r2SCAN+rVV10 predicts that one H2 molecule in vitreous InGaZnO4 (at one cell's bottleneck, in a ring of 2 Ga, 1 In, 2 Zn and 5 O atoms, centred 1.55 Å from the nearest atom of the undisturbed glass, closest contact H to O 1.86 Å) (remark: a learned potential made the glass; bonds of the glass change; for the intact gas, which may also react with the glass) has a length of the diffusive jump over the energy barrier of 3.9 angstrom, a largest net host-atom displacement for the hop across the barrier of 1.0 angstrom, an E_m of that single hop from its higher-energy site (coarser settings) of 0.67 eV and an energy barrier for that single jump from its lower-energy side at coarser settings of 0.96 eV.